Simulation summary

compound & space group & case & method & remark & result & experiment \\
\hline
(010)-oriented double perovskite Ca2O6OsSc surface & - & 8.4 Å slab & HSE06 & not the ground state & ionization energy 5.67 eV & - \\
Au4InSn2 & Pbam, no. 55 & In-site Hg, site fraction 1/4 & r²SCAN+rVV10 & - & substitution energy 0.57 eV & - \\
O4SnSr2 & P42/ncm, no. 138 & O-site Se (site 2 of 3), site fraction 1/16 & r2SCAN & - & lattice constant a 6.048 Å; lattice constant c 12.24 Å; mean distance from the doped site to its 2 nearest neighbours 2.491 Å; change in volume per atom 7.428 % & - \\
Al3FeSi2 & Pbcn, no. 60 & Fe-site Mo, site fraction 1/4 & HLE17 & - & density of states within about 0.4 eV of the Fermi level 0.317 states/eV per atom & - \\
(11-20)-oriented Ba2MgSn6 surface & P-3m1, no. 164 & 6.9 Å slab & r2SCAN & - & theoretical band gap 0.00 eV & - \\
(010)-oriented NaO8S2Tm surface & P21/m, no. 11 & 6.9 Å slab & HISS & - & theoretical band gap 5.74 eV & - \\
(001)-oriented AlCoLa surface & P21/c, no. 14 & 10.1 Å slab & HSE12 & - & density of states within about 0.2 eV of the Fermi level 0.357 states/eV per atom & - \\
(100)-oriented AsFeK surface & P4/nmm, no. 129 & 9.6 Å slab & MACE-MPA-0 (machine-learned potential) & - & surface energy 0.31 J/m2 & - \\
CN2Nb2V & P3m1, no. 156 & C-site S (6-fold site), site fraction 1/8 & PBEsol & - & density of states within about 0.4 eV of the Fermi level 0.429 states/eV per atom & - \\
(010)-oriented AlNbRu3Ti surface & Amm2, no. 38 & 8.6 Å slab & rMS-RPBEl & - & density of states within about 0.2 eV of the Fermi level 0.671 states/eV per atom & - \\
Al2Y3Zn & P-3m1, no. 164 & - & LDA (VWN) & - & density of states within about 0.4 eV of the Fermi level 0.586 states/eV per atom & - \\
ScRhAu2 & I4/mmm & (100) surface, 9.7 Å film & PBEsol & - & surface energy 1.91 J/m2 & - \\
(100)-oriented Cl5CoLa4 surface & C2/m, no. 12 & 16.0 Å slab & LDA & doubtful: it includes the strain energy of another functional's geometry & surface energy 0.16 J/m2 & - \\
S2Se2SnZr & Pmn21, no. 31 & 2D sheet, thickness of 3 layers & rVV10 & doubtful & ionization energy 6.25 eV & - \\
(11-20)-oriented ordered LaP0.5As0.5 surface & R-3m, no. 166 & 6.4 Å slab & r2SCAN & - & work function 3.36 eV & - \\
(100)-oriented Ni2Si2Yb surface & I4/mmm, no. 139 & 5.8 Å slab & PBEsol & - & theoretical band gap 0.00 eV & - \\
ScCuOS & P4/nmm & (100) surface, 7.2 Å film & HSE06 & - & mean distance to the nearest neighbour 2.101 Å; distance between the film's outermost nuclei 5.675 Å; shortest distance between two atoms 1.957 Å & - \\
Hf3C2Si & P63/mmc & neutral Hf vacancy (6-fold site), 36-atom cell & BEEF-vdW & - & density of states within about 0.4 eV of the Fermi level 0.254 states/eV per atom & - \\
(11-20)-oriented β-Si2U surface & P6/mmm, no. 191 & 10.0 Å slab & PBEsol & - & work function 3.84 eV & Si2U (phase not stated): work function 3 eV (thermionic emission) \\
Ga3Mg & I4/mmm, no. 139 & neutral missing Ga atom (site 1 of 2), 36 atoms/cell & PBEsol & - & density of states within about 0.4 eV of the Fermi level 0.383 states/eV per atom & - \\
(100)-oriented Pt4Rh4W surface & I4/mmm, no. 139 & 8.2 Å slab & rMS-RPBEl & - & density of states within about 0.2 eV of the Fermi level 1.497 states/eV per atom & - \\
VFeGa & I4mm & (110) surface, 10.0 Å film & PBEsol & - & surface energy 2.03 J/m2 & - \\
AsGa2In5P6 & P1, no. 1 & neutral missing In atom (site 2 of 5), 28 atoms/cell & r2SCAN & - & mean outward shift of the defect site's first shell of neighbours -0.167 Å; largest shift of a host atom 0.310 Å & - \\
TaNbMoWSe8 & Pm & - & rev-vdW-DF2 & - & density of states within about 0.4 eV of the Fermi level 0.406 states/eV per atom; energy of mixing from Nb2MoWSe8 and Ta2MoWSe8 in the Pm structure -0.671 meV/atom & - \\
SiY3 & Pnma, no. 62 & - & SevenNet-l3i5 (machine-learned potential) & - & energy of formation -0.46 eV/atom & - \\
Heusler MnCo2Si & Fm-3m & In substituting for Co, 12.5% In & PBEsol & - & lattice constant a 5.694 Å; mean distance from the doped site to its 8 nearest neighbours 2.579 Å; change in volume per atom 7.415 % & - \\
Co4Fe3Ni4Pd4Pt5 & I4mm, no. 107 & - & PBEsol & - & net moment 1.00 μB/atom & - \\
Br2S2Zr & P-1, no. 2 & 2D sheet, layer number N = 1 & HISS & - & theoretical band gap 2.95 eV & - \\
Al4Co6TiW & Pmmm, no. 47 & - & r2SCAN & - & energy of formation -0.43 eV/atom & - \\
GeSc2Se4 & R3m, no. 160 & Se-site S (site 1 of 4), site fraction 1/16 & rVV10 & - & density of states within about 0.4 eV of the Fermi level 0.181 states/eV per atom & - \\
CaClCs2I3 & Immm, no. 71 & - & r²SCAN+D3(BJ) & - & theoretical band gap 4.73 eV & - \\
Pd3TlH & Pm-3m & neutral Pd vacancy, 40-atom cell, from the pure elements & PET-OMat-S (machine-learned potential) & - & defect formation energy 0.77 eV & - \\